Computed values

[r2SCAN] amorphous In-Ga-Zn oxide (In:Ga:Zn = 4:1:1), In atom (bonded to 5 O; 2.79 Å from the defect) at an O vacancy holding two H (charge +2; as one H on metal and a hydroxyl; the missing O was bonded to 3 In; nearest metals In at 2.1 Å, In at 2.1 Å, In at 2.2 Å, In at 3.0 Å and In at 3.5 Å) (remark: not checked against measurements; a learned potential made the glass; the structure isn't a minimum in HSE06; without the cell's charged background, about 0.2 eV higher per unit of positive charge; with the core hole its sign may differ): initial-state contribution to the In 1s binding energy shift from the average over In atoms in the defect-free film = 0.85 eV, change in the atom's initial-state In 1s binding energy on introducing the defect = 0.40 eV
[r2SCAN] amorphous In-Ga-Zn oxide (In:Ga:Zn = 10:1:1), In atom (bonded to 4 O; to 5 O without the defect; 2.52 Å from the defect) at an O vacancy holding one H (charge +1; as H on metal; the missing O was bonded to 3 In and 1 Ga; nearest metals Ga at 1.9 Å, In at 2.3 Å, In at 2.5 Å, In at 2.8 Å and In at 3.5 Å) (remark: not checked against measurements; a learned potential made the glass; without the cell's charged background, about 0.2 eV higher per unit of positive charge; with the core hole its sign may differ): initial-state contribution to the In 1s binding energy shift from the average over In atoms in the defect-free film = 0.39 eV, change in the atom's initial-state In 1s binding energy on introducing the defect = 0.41 eV
[r2SCAN] amorphous In-Ga-Zn oxide (In:Ga:Zn = 3:1:2), In atom (bonded to 5 O; 3.27 Å from the defect) at an O vacancy (charge +2; the missing O was bonded to 1 In, 1 Ga and 1 Zn; nearest metals Zn at 1.8 Å, Ga at 2.0 Å, In at 2.6 Å, In at 3.3 Å and In at 3.4 Å) (remark: not checked against measurements; a learned potential made the glass; the structure isn't a minimum in HSE06; without the cell's charged background, about 0.2 eV higher per unit of positive charge; with the core hole its sign may differ): initial-state contribution to the In 1s binding energy shift from the average over In atoms in the defect-free film = 0.20 eV, change in the atom's initial-state In 1s binding energy on introducing the defect = -0.05 eV
[r2SCAN] amorphous In2O3, In atom (bonded to 5 O; 3.28 Å from the defect) at interstitial H (charge -1; as H on metal; nearest metals In at 1.8 Å, In at 2.0 Å, In at 3.1 Å, In at 3.2 Å and In at 3.2 Å) (remark: not checked against measurements; a learned potential made the glass; usually not the lowest form at this charge; without the cell's charged background, about 0.2 eV higher per unit of positive charge; with the core hole its sign may differ): initial-state contribution to the In 1s binding energy shift from the average over In atoms in the defect-free film = 0.31 eV, change in the atom's initial-state In 1s binding energy on introducing the defect = 0.05 eV
[r2SCAN] a-In–Ga–Zn–O with cation ratio In:Ga:Zn = 2:1:3, In atom (bonded to 6 O; 2.86 Å from the defect) at interstitial H (charge -1; as a hydroxyl; nearest metals In at 2.3 Å, In at 2.5 Å, Zn at 2.5 Å, Zn at 2.6 Å and Zn at 2.7 Å) (remark: not checked against measurements; a learned potential made the glass; metals trap two of the electrons, and in HSE06 such forms are almost never as stable as charge +1; without the cell's charged background, about 0.2 eV higher per unit of positive charge; with the core hole its sign may differ): initial-state contribution to the In 1s binding energy shift from the average over In atoms in the defect-free film = -0.24 eV, change in the atom's initial-state In 1s binding energy on introducing the defect = 0.18 eV
[r2SCAN] a-In–Ga–Zn–O with cation ratio In:Ga:Zn = 3:2:1, In atom (bonded to 6 O; 3.95 Å from the defect) at an O vacancy holding one H (charge +1; as H on metal; the missing O was bonded to 1 In, 1 Ga and 1 Zn; nearest metals Ga at 1.8 Å, In at 2.1 Å, Zn at 2.3 Å, Ga at 3.1 Å and In at 3.7 Å) (remark: not checked against measurements; a learned potential made the glass; without the cell's charged background, about 0.2 eV higher per unit of positive charge; with the core hole its sign may differ): initial-state contribution to the In 1s binding energy shift from the average over In atoms in the defect-free film = -0.16 eV, change in the atom's initial-state In 1s binding energy on introducing the defect = 0.01 eV
[r2SCAN] In-Zn-O in the amorphous phase (In:Zn at. ratio 1:3), In atom (bonded to 4 O; to 5 O without the defect; 2.11 Å from the defect) at an O vacancy with one H 3.0 Å away (charge -1; as H on metal; the missing O was bonded to 1 In and 3 Zn; the metals nearest to the vacant site are Zn at 1.4 Å, Zn at 1.5 Å, In at 2.1 Å, Zn at 2.5 Å and Zn at 3.2 Å) (remark: not checked against measurements; a learned potential made the glass; it may ionize in a larger cell; metals trap two of the electrons, and in HSE06 such forms are almost never as stable as charge +1; without the cell's charged background, about 0.2 eV higher per unit of positive charge; with the core hole its sign may differ): initial-state contribution to the In 1s binding energy shift from the average over In atoms in the defect-free film = 0.00 eV, change in the atom's initial-state In 1s binding energy on introducing the defect = 0.33 eV
[r2SCAN] In-Zn-O in the amorphous phase (In:Zn at. ratio 2:1), In atom (bonded to 6 O; 3.82 Å from the defect) at an O vacancy holding one H (charge -1; as H on metal; the missing O was bonded to 3 In; nearest metals In at 1.9 Å, In at 2.0 Å, In at 2.7 Å, Zn at 3.0 Å and Zn at 3.1 Å) (remark: not checked against measurements; a learned potential made the glass; it may ionize in a larger cell; metals trap two of the electrons, and in HSE06 such forms are almost never as stable as charge +1; without the cell's charged background, about 0.2 eV higher per unit of positive charge; with the core hole its sign may differ): initial-state contribution to the In 1s binding energy shift from the average over In atoms in the defect-free film = 0.22 eV, change in the atom's initial-state In 1s binding energy on introducing the defect = 0.05 eV
[r2SCAN] amorphous In-Zn oxide (In:Zn = 1:1), In atom (bonded to 6 O; 3.66 Å from the defect) at an O vacancy (charge 0; the missing O was bonded to 2 In and 2 Zn; nearest metals In at 1.7 Å, In at 2.0 Å, Zn at 2.1 Å, Zn at 2.5 Å and In at 3.6 Å) (remark: not checked against measurements; a learned potential made the glass; with the core hole its sign may differ): initial-state contribution to the In 1s binding energy shift from the average over In atoms in the defect-free film = -0.05 eV, change in the atom's initial-state In 1s binding energy on introducing the defect = -0.02 eV
[r2SCAN] a-In–Ga–Zn–O with cation ratio In:Ga:Zn = 2:3:1, In atom (with a share of the trapped electrons; neighbours O at 2.19, 2.20, 2.26, 2.28 and 2.44 Å; nearest metal Ga at 3.07 Å; 1.91 Å from the defect) at an O vacancy (charge 0; the missing O was bonded to 2 In and 2 Ga; nearest metals Ga at 1.7 Å, In at 1.9 Å, Ga at 2.6 Å, In at 2.7 Å and Ga at 3.6 Å) (remark: not checked against measurements; a learned potential made the glass; with the core hole its sign may differ): initial-state contribution to the In 1s binding energy shift from the average over In atoms in the defect-free film = 0.26 eV, change in the atom's initial-state In 1s binding energy on introducing the defect = 0.46 eV
[r2SCAN] a-In–Ga–Zn–O with cation ratio In:Ga:Zn = 3:1:1, In atom (with a share of the trapped electrons; neighbours O at 2.12, 2.13, 2.27 and 2.38 Å; nearest metal Ga at 2.76 Å; 1.62 Å from the defect) at an O vacancy (charge 0; the missing O was bonded to 2 In and 1 Ga; nearest metals In at 1.6 Å, Ga at 1.7 Å, In at 2.2 Å, In at 3.1 Å and Zn at 3.5 Å) (remark: not checked against measurements; a learned potential made the glass; with the core hole its sign may differ): initial-state contribution to the In 1s binding energy shift from the average over In atoms in the defect-free film = 0.39 eV, change in the atom's initial-state In 1s binding energy on introducing the defect = 0.47 eV
[r2SCAN] In-Zn-O in the amorphous phase (In:Zn at. ratio 1:2), In atom (bonded to 5 O; 2.75 Å from the defect) at interstitial H (charge +1; as a hydroxyl; nearest metals Zn at 2.4 Å, Zn at 2.5 Å, Zn at 2.6 Å, In at 2.7 Å and Zn at 3.0 Å) (remark: not checked against measurements; a learned potential made the glass; without the cell's charged background, about 0.2 eV higher per unit of positive charge; with the core hole its sign may differ): initial-state contribution to the In 1s binding energy shift from the average over In atoms in the defect-free film = 0.06 eV, change in the atom's initial-state In 1s binding energy on introducing the defect = 0.12 eV
[r2SCAN] In-Zn-O in the amorphous phase (In:Zn at. ratio 5:1), In atom (bonded to 5 O; 3.75 Å from the defect) at interstitial H (charge +1; as a hydroxyl; nearest metals In at 2.6 Å, In at 2.7 Å, In at 2.8 Å, In at 2.9 Å and In at 3.1 Å) (remark: not checked against measurements; a learned potential made the glass; without the cell's charged background, about 0.2 eV higher per unit of positive charge; with the core hole its sign may differ): initial-state contribution to the In 1s binding energy shift from the average over In atoms in the defect-free film = -0.07 eV, change in the atom's initial-state In 1s binding energy on introducing the defect = -0.01 eV
[r2SCAN] In-Ga-O in the amorphous phase (In:Ga at. ratio 1:5), In atom (bonded to 6 O; 3.46 Å from the defect) at interstitial H (charge +1; as a hydroxyl; nearest metals Ga at 2.4 Å, Ga at 2.5 Å, Ga at 2.6 Å, Ga at 3.0 Å and Ga at 3.4 Å) (remark: not checked against measurements; a learned potential made the glass; without the cell's charged background, about 0.2 eV higher per unit of positive charge; with the core hole its sign may differ): initial-state contribution to the In 1s binding energy shift from the average over In atoms in the defect-free film = 0.12 eV, change in the atom's initial-state In 1s binding energy on introducing the defect = 0.14 eV
[r2SCAN] In-Ga-O in the amorphous phase (In:Ga at. ratio 3:1), In atom (bonded to 6 O; 3.50 Å from the defect) at an O vacancy holding two H (charge +2; as one H on metal and a hydroxyl; the missing O was bonded to 2 In and 2 Ga; nearest metals Ga at 1.8 Å, In at 2.4 Å, Ga at 2.4 Å, In at 2.4 Å and Ga at 3.4 Å) (remark: not checked against measurements; a learned potential made the glass; without the cell's charged background, about 0.2 eV higher per unit of positive charge; with the core hole its sign may differ): initial-state contribution to the In 1s binding energy shift from the average over In atoms in the defect-free film = -0.44 eV, change in the atom's initial-state In 1s binding energy on introducing the defect = -0.05 eV
[r2SCAN] a-In–Ga–Zn–O with cation ratio In:Ga:Zn = 2:1:1, In atom (bonded to 6 O; 3.91 Å from the defect) at interstitial H (charge +1; as a hydroxyl; nearest metals Zn at 2.5 Å, In at 2.6 Å, Zn at 2.7 Å, Ga at 2.9 Å and Zn at 2.9 Å) (remark: not checked against measurements; a learned potential made the glass; includes a lasting rearrangement of the glass; without the cell's charged background, about 0.2 eV higher per unit of positive charge; with the core hole its sign may differ): initial-state contribution to the In 1s binding energy shift from the average over In atoms in the defect-free film = 0.68 eV, change in the atom's initial-state In 1s binding energy on introducing the defect = 0.11 eV